DFT results

Calculations on the (11-20) surface of Zn2SSe [R3m] (3.9 Å film) with HSE06@PBE yield an E_vac − E_CBM of 2.98 eV.

With PBE+D4, we obtain for the (11-20) surface of CaCdF4 [R-3m, #166] (thickness t = 5.7 Å) an E_vac − E_CBM of 3.12 eV.